Computed values

Task: estimate the r2SCAN meta-GGA result for Ca2MnRh4As3 (P-4m2).
Answer: logarithmic volume derivative of the magnetic moment 0.46 and B 128 GPa

Task: estimate the r2SCAN meta-GGA result for LiEu2IrO6 (P2_1/c).
Answer: logarithmic volume derivative of the magnetic moment 0.15 and B 112 GPa

Q: What does r2SCAN meta-GGA give for Fe4Pd4Pt (I4/mmm)?
A: The logarithmic volume derivative of the magnetic moment is 0.38 and the B is 183 GPa.

Q: What does r2SCAN meta-GGA give for Cr3B2 (P4/mbm)?
A: The logarithmic volume derivative of the magnetic moment is 10.0 and the B is 246 GPa.

Task: estimate the r²SCAN+rVV10 result for Ba8AuO2 (C2/m).
Answer: logarithmic volume derivative of the magnetic moment -0.68 and B 9.8 GPa

Task: estimate the r2SCAN meta-GGA result for Hf3Co4Zn (R-3m).
Answer: logarithmic volume derivative of the magnetic moment 1.97 and B 159 GPa

Task: estimate the r2SCAN meta-GGA result for V6WMo (P4/mmm).
Answer: logarithmic volume derivative of the magnetic moment 8.54 and B 183 GPa

Q: What does r²SCAN+U+rVV10 give for V3ICl7 (P3m1)?
A: The logarithmic volume derivative of the magnetic moment is 0.04 and the B is 14.4 GPa.

Q: What does r2SCAN meta-GGA give for Fe2NiPd6 (Fmmm)?
A: The logarithmic volume derivative of the magnetic moment is 0.15 and the B is 181 GPa.

Task: estimate the r2SCAN meta-GGA result for Nb2Co2Au (P4/mbm).
Answer: logarithmic volume derivative of the magnetic moment 3.24 and B 192 GPa

Task: estimate the r²SCAN+U result for Ba3Fe2HfO9 (P-3m1).
Answer: logarithmic volume derivative of the magnetic moment 0.37 and B 151 GPa

Task: estimate the r2SCAN meta-GGA result for Ba2BiIrO6 (Fm-3m).
Answer: logarithmic volume derivative of the magnetic moment 0.07 and B 142 GPa

Task: estimate the r2SCAN meta-GGA result for LaFeAl (C2/m).
Answer: logarithmic volume derivative of the magnetic moment 0.89 and B 53.5 GPa

Q: What does r2SCAN meta-GGA give for Ca5Al (Pnma)?
A: The logarithmic volume derivative of the magnetic moment is -0.20 and the B is 20.2 GPa.

Q: What does r2SCAN meta-GGA give for FeRh4Si2 (R-3m)?
A: The logarithmic volume derivative of the magnetic moment is 0.51 and the B is 227 GPa.

Q: What does r2SCAN meta-GGA give for VCr2C2 (Cmcm)?
A: The logarithmic volume derivative of the magnetic moment is 2.92 and the B is 194 GPa.

Task: estimate the r2SCAN meta-GGA result for Co24Pt5 (I-43m).
Answer: logarithmic volume derivative of the magnetic moment 0.46 and B 223 GPa

Task: estimate the r2SCAN meta-GGA result for Sc3Mn8Al (P1).
Answer: logarithmic volume derivative of the magnetic moment 1.03 and B 60.8 GPa

Q: What does r2SCAN meta-GGA give for NaYbP2S6 (P-1)?
A: The logarithmic volume derivative of the magnetic moment is 0.14 and the B is 26.0 GPa.

Q: What does r2SCAN meta-GGA give for hexagonal perovskite BaVS3?
A: The logarithmic volume derivative of the magnetic moment is 0.56 and the B is 50.2 GPa.

Q: What does r²SCAN+U give for SrZnCo2F8 (P2/m)?
A: The logarithmic volume derivative of the magnetic moment is 0.01 and the B is 58.7 GPa.

Q: What does r2SCAN meta-GGA give for Y2FeZnC (P4/mmm)?
A: The logarithmic volume derivative of the magnetic moment is 1.28 and the B is 93.2 GPa.

Q: What does r2SCAN meta-GGA give for Ba5Sr6 (Immm)?
A: The logarithmic volume derivative of the magnetic moment is -0.04 and the B is 9.4 GPa.

Task: estimate the r2SCAN meta-GGA result for Ba2YPdO6 (Fm-3m).
Answer: logarithmic volume derivative of the magnetic moment 0.14 and B 140 GPa